Computed values

Crystal, Symmetry, Case, Functional, Remark, Result
C2SiTi4Zn, P-6m2, -, PET-OMat-S (machine-learned potential), -, shear modulus (Hill average) 86.15 GPa; Young's modulus (Hill average) 213.3 GPa; elastic constant C11 271.6 GPa; elastic constant C12 86.05 GPa; elastic constant C13 63.22 GPa; elastic constant C33 254.5 GPa
F2N2Zn, C2/m, -, r2SCAN+D3(BJ), -, shear modulus (Hill average) 10.40 GPa; Young's modulus (Hill average) 27.63 GPa; Poisson's ratio (Hill average) 0.329
Ag3CuIn, Cm, -, PET-OMAD-S (machine-learned potential), -, shear modulus (Hill average) 24.01 GPa; Young's modulus (Hill average) 66.95 GPa; highest zone-centre vibration of the computed cell 168.4 cm⁻¹; energy of mixing from Ag4In and Cu4In in the I4/m structure 40.10 meV/atom; Poisson's ratio (Hill average) 0.394; longitudinal speed of sound in a polycrystal 3.685 km/s
MgAl2GeN4, I-42m, -, SevenNet-0 (machine-learned potential), -, shear modulus (Hill average) 88.29 GPa; Young's modulus (Hill average) 225.8 GPa; elastic constant C11 243.4 GPa; elastic constant C12 133.9 GPa; elastic constant C13 138.6 GPa; elastic constant C33 224.9 GPa
CuGe2La2Pd, P-6m2, -, PET-OMat-S (machine-learned potential), -, shear modulus (Hill average) 25.73 GPa; Young's modulus (Hill average) 69.32 GPa; elastic constant C11 127.2 GPa; elastic constant C12 73.57 GPa; elastic constant C13 56.72 GPa; elastic constant C33 81.00 GPa
AlCl2F4Tl, C2/m, -, PBEsol, -, shear modulus (Hill average) 21.62 GPa; Young's modulus (Hill average) 50.13 GPa; Poisson's ratio (Hill average) 0.159; longitudinal speed of sound in a polycrystal 3.322 km/s; transverse speed of sound in a polycrystal 2.115 km/s
Mo4NbW, Cmm2, -, SevenNet-l3i5 (machine-learned potential), -, shear modulus (Hill average) 49.53 GPa; Young's modulus (Hill average) 139.6 GPa; Poisson's ratio (Hill average) 0.409; longitudinal speed of sound in a polycrystal 5.344 km/s; transverse speed of sound in a polycrystal 2.100 km/s; elastic Debye temperature 279.6 K
Br6Cu2Sn, R-3, -, vdW-DF2, -, shear modulus (Hill average) 6.67 GPa; Young's modulus (Hill average) 17.38 GPa; elastic constant C11 34.23 GPa; elastic constant C12 12.84 GPa; elastic constant C13 6.15 GPa; elastic constant C33 19.92 GPa
AsMg2Na2Sb, P4/nmm, "SL with (m, n) = (2, 2)", PET-OMat-S (machine-learned potential), -, shear modulus (Hill average) 17.12 GPa; Young's modulus (Hill average) 42.85 GPa; elastic constant C11 63.66 GPa; elastic constant C12 7.52 GPa; elastic constant C13 14.85 GPa; elastic constant C33 56.79 GPa
CaCl6RbSb, P312, -, PBEsol, -, shear modulus (Hill average) 4.84 GPa; Young's modulus (Hill average) 12.92 GPa; elastic constant C11 26.55 GPa; elastic constant C12 16.42 GPa; elastic constant C13 9.19 GPa
CaF6Pb, R-3, -, SevenNet-0 (machine-learned potential), doubtful: it relaxed to a cell whose proportions differ from the given one's by over 8%, shear modulus (Hill average) 14.87 GPa; Young's modulus (Hill average) 33.48 GPa; elastic constant C11 27.79 GPa; elastic constant C12 -2.52 GPa; elastic constant C13 15.85 GPa; elastic constant C33 44.76 GPa
Br2ClCs4F4I, Amm2, -, PBEsol, -, shear modulus (Hill average) 6.59 GPa; Young's modulus (Hill average) 17.57 GPa; highest zone-centre vibration of the computed cell 332.8 cm⁻¹; energy of mixing from Cs2BrClF2 and Cs2BrIF2 in the I4mm structure 6.397 meV/atom; Poisson's ratio (Hill average) 0.333; longitudinal speed of sound in a polycrystal 2.496 km/s